First-principles data

C$_{3}$Nb$_{2}$TaW$_{3}$ (space group P3m1) by GGA-PBEsol => DOS near E$_{F}$ (about ±0.2 eV) 0.351 states/eV per atom, Hill shear modulus 164.5 GPa, VRH Young's modulus 414.5 GPa, single-crystal elastic constant C11 526.2 GPa, single-crystal elastic constant C12 139.7 GPa, single-crystal elastic constant C13 182.9 GPa
scandium dioxide (ScO$_{2}$) (space group P$\bar{1}$), +2% uniaxial strain along [001] by WC => DOS near E$_{F}$ (about ±0.2 eV) 0.315 states/eV per atom
BHf$_{3}$P$_{2}$Ru$_{3}$ (space group P$\bar{6}$2m) by WC => DOS near E$_{F}$ (about ±0.2 eV) 0.414 states/eV per atom
L12 Pt$_{3}$Sn by HISS+SOC => DOS near E$_{F}$ (about ±0.2 eV) 0.260 states/eV per atom, Fermi velocity averaged over the Fermi surface 2.891 10⁵ m/s
HgSe$_{2}$Sn$_{2}$Te (space group P3m1) by r²SCAN => DOS near E$_{F}$ (about ±0.2 eV) 0.288 states/eV per atom
Mo$_{5}$Sc (space group C2/m), -1.5% biaxial strain in the (001) plane by GGA-PBEsol => DOS near E$_{F}$ (about ±0.2 eV) 0.691 states/eV per atom, strain energy 9.418 meV atom⁻¹, average of the two in-plane principal stresses (tension taken as positive) -6.351 GPa
InOSn$_{3}$ (space group Pm$\bar{3}$m), -2% biaxial strain in the (001) plane by GGA-PBEsol => DOS near E$_{F}$ (about ±0.2 eV) 0.412 states/eV per atom, average of the two in-plane principal stresses (tension taken as positive) -2.625 GPa
Mg$_{6}$SnZn (space group Amm2) by HSE (remark: doubtful: the k-mesh, or the interpolation on it, may be too coarse) => DOS near E$_{F}$ (about ±0.2 eV) 0.312 states/eV per atom
ZnAs (space group P-1), on the lattice of ZnP by optB86b-vdW => DOS near E$_{F}$ (about ±0.2 eV) 0.078 states/eV per atom
AlBaCuSi$_{2}$ (space group I$\bar{4}$m2), +1.6% uniaxial strain along [001] by r²SCAN+SOC => DOS near E$_{F}$ (about ±0.2 eV) 0.219 states/eV per atom, strain energy 1.611 meV atom⁻¹, σ$_{uniaxial}$ (tensile > 0) 1.486 GPa
Mn2AlGe (space group I4mm), +2% uniaxial strain along [110] by AM05 (remark: doubtful: the average over energy may be far from the value at the Fermi level itself, and can even change the other way) => DOS near E$_{F}$ (about ±0.2 eV) 0.644 states/eV per atom
AgPt$_{2}$Zn (space group Pmmm) by GGA-PBEsol => DOS near E$_{F}$ (about ±0.2 eV) 0.347 states/eV per atom, Fermi velocity averaged over the Fermi surface 7.890 10⁵ m/s, Hill shear modulus 48.49 GPa, VRH Young's modulus 134.3 GPa, polarization-averaged intraband plasma energy 6.824 eV, bulk resistivity × MFP, directional mean 9.621 10⁻¹⁶ Ω m²